Calculated properties

Crystal; Symmetry; System; Theory; Remark; Result
InGaAlAs3; P3m1; Si substituting for Ga, 1 in 4; LDA; doubtful; "total spin moment per cell 0.210 μ_B; maximum atom-resolved spin moment 0.023 μ_B"
trigonal ScCu2AlO4; P-3m1, trigonal; V_Sc[0], 32-atom host supercell; LDA; doubtful; "total spin moment per cell 0.000 μ_B; maximum atom-resolved spin moment 0.000 μ_B"
defect chalcopyrite CdAl2Te4; I-4; Pb substituting for Al (site 2 of 2), 1 in 10; HSE06; doubtful; total spin moment per cell 1 μ_B
rhombohedral ordered In0.2Al0.8P0.6As0.4; R3m, rhombohedral; Al_P[0] (next to 3 Al and 1 In), 40-atom host supercell; GGA-PBE; doubtful; "total spin moment per cell 0.216 μ_B; maximum atom-resolved spin moment 0.028 μ_B"
SrPbTi2O6; P4mm; Bi substituting for Ti (site 2 of 2), 25% Bi; WC; doubtful; "total spin moment per cell 0.001 μ_B; maximum atom-resolved spin moment 0.000 μ_B"
monoclinic Na6SnWO8; P2, monoclinic; V_Na[0] (site 2 of 6), 32-atom host supercell; r²SCAN; -; "total spin moment per cell 1 μ_B; maximum atom-resolved spin moment 0.270 μ_B"
monoclinic ordered In0.25Ga0.5Al0.25Sb; Pm, monoclinic; Pb_In, 1 of 4 replaced; PW91; doubtful; "total spin moment per cell 0.040 μ_B; maximum atom-resolved spin moment 0.004 μ_B"
SnC; P63mc; neutral C vacancy (site 2 of 3), 36-atom cell; rVV10; doubtful; "total spin moment per cell 0.245 μ_B; maximum atom-resolved spin moment 0.035 μ_B"
rhombohedral Lu2FeAl3; R-3m, rhombohedral; V_Lu[0], 24-atom host supercell; GGA-PBE; doubtful; total spin moment per cell 7.04 μ_B
trigonal InGaAlN3; P3m1, trigonal; V_Al[0] (site 1 of 2), 36-atom host supercell; GGA-PBEsol; doubtful: the moment doesn't fit the electron count, so bands are partly filled on this k-mesh; "total spin moment per cell 2.75 μ_B; maximum atom-resolved spin moment 0.423 μ_B"
Bi2InSbTe6; -; Ti_Bi (site 2 of 2) in a sheet, 1 of 4 replaced; GGA-PBEsol; doubtful; "total spin moment per cell 0.333 μ_B; maximum atom-resolved spin moment 0.152 μ_B"
orthorhombic ordered AlP0.5Sb0.5; Pmm2, orthorhombic; Pb_Al (next to 3 P and 1 Sb), 1 of 12 replaced; LDA; doubtful; "total spin moment per cell 0.000 μ_B; maximum atom-resolved spin moment 0.000 μ_B"
monoclinic PdCu2O4; C2/c, monoclinic; V_Pd[0], 28-atom host supercell; LDA+U; doubtful; "total spin moment per cell 0.211 μ_B; maximum atom-resolved spin moment 0.034 μ_B"
cubic tin disulfide (SnS2); Fd-3m, cubic; V_Sn[0], 48-atom host supercell; GGA-PBE; -; "total spin moment per cell 2 μ_B; maximum atom-resolved spin moment 0.434 μ_B"
trigonal ordered MoS0.25Se1.75; P3m1, trigonal; V_Mo[0] (site 1 of 4), 36-atom host supercell; PBE+D3(BJ); doubtful; "total spin moment per cell 0.227 μ_B; maximum atom-resolved spin moment 0.073 μ_B"
cubic ordered Ba0.5Sr0.5Hf0.5Ti0.5O3; F-43m, cubic; V_Ba[0], 40-atom host supercell; GGA-PBE; doubtful: the moment doesn't fit the electron count, so bands are partly filled on this k-mesh; "total spin moment per cell 0.540 μ_B; maximum atom-resolved spin moment 0.025 μ_B"
rhombohedral TiSn3S8; R-3m, rhombohedral; Bi_Sn, 1 of 6 replaced; r²SCAN; doubtful; "total spin moment per cell 0.421 μ_B; maximum atom-resolved spin moment 0.049 μ_B"
orthorhombic antimony sulfoiodide (SbSI); Pnma, orthorhombic; Se_I, 1 of 8 replaced; PBE+D3(BJ); -; "total spin moment per cell 0.960 μ_B; maximum atom-resolved spin moment 0.293 μ_B"
LiMgVO4; Cmcm; neutral Mg-on-Li antisite, 28-atom cell; GGA-PBE; -; "total spin moment per cell 1 μ_B; maximum atom-resolved spin moment 0.713 μ_B"
trigonal ordered Mg0.25Zn0.75O; P3m1, trigonal; In_Zn (site 1 of 3), dopant: In, 16.7%; r²SCAN; doubtful; "total spin moment per cell 0.120 μ_B; maximum atom-resolved spin moment 0.025 μ_B"
TiSn2S6; -; Sb_Sn in a sheet, 1 of 6 replaced; SCAN; doubtful; "total spin moment per cell 0.500 μ_B; maximum atom-resolved spin moment 0.069 μ_B"
ZrTiO4; Pmn21; Al substituting for Ti, 1 in 4; PBEsol+U; -; "total spin moment per cell 1 μ_B; maximum atom-resolved spin moment 0.204 μ_B"
rhombohedral ordered Ga0.125Al0.875P; R3m, rhombohedral; V_P[0] (site 8 of 8), 48-atom host supercell; GGA-PBEsol; doubtful: the moment doesn't fit the electron count, so bands are partly filled on this k-mesh; "total spin moment per cell 0.876 μ_B; maximum atom-resolved spin moment 0.055 μ_B"
normal spinel magnesium orthotitanate; Fd-3m, cubic; Cl_O, dopant: Cl, 3.12%; r²SCAN; -; "total spin moment per cell 1 μ_B; maximum atom-resolved spin moment 0.405 μ_B"